{"formula": "diamond (carbon)", "case": "P_C-P_C", "xc": "HSE06", "remark": "P_C–P_C(-1) is lower with its parts further apart; shallow levels aren't counted", "lowest stable net charge [e]": -1}